DFT results

compound	case	theory	remark	result
Si0.5Ge0.5(100)-(2×1), with one H on each dimer atom	etch step (*Si)2(*SiH)GeH + H2O(g) → (*Si)2GeH(OH) + *SiH2 (H2O breaking the Ge-Si dimer bond), at a site where one Ge atom starts bonded to H at 1.54, Si at 2.40, Si at 2.41, Si at 2.44 Å, 1.22 nm² cell	r2SCAN+rVV10	one random arrangement of the alloy	Ge-O separation at the saddle point (bond formed in the reaction) 2.17 Å; Si-H separation at the saddle point (bond formed in the reaction) 2.29 Å; O-H separation at the saddle point (bond broken in the reaction) 1.00 Å; Ge-Si separation at the saddle point (bond broken in the reaction) 3.23 Å; lower bound on the magnitude of the transition-state imaginary frequency 181 cm⁻¹
H-Ge(111) surface with each top Ge atom singly terminated	etch step (*Ge)3GeH + H2O(g) → (*Ge)2GeH(OH) + *GeH (H2O breaking the Ge-Ge back bond), computational cell spanning 1.25 nm² in the surface plane	r2SCAN+rVV10	-	Ge-O distance at the transition state (a bond that the reaction forms) 1.92 Å; Ge-H distance at the transition state (a bond that the reaction forms) 1.73 Å; scissile O–H bond length in the transition structure 1.25 Å; TS bond distance of the Ge–Ge bond cleaved in the reaction 3.40 Å; TS imaginary frequency (lower bound) 786 cm⁻¹